Task: estimate the r2SCAN+rVV10 shifted to the HSE06 gap result for C32H20Cl4Cu2N2O8 (C2/m).
Answer: refractive index at long wavelengths 1.68, electronic permittivity 2.81, refractive index at 589 nm 1.70, birefringence at long wavelengths 0.100, birefringence at 589 nm 0.102 and Abbe number 37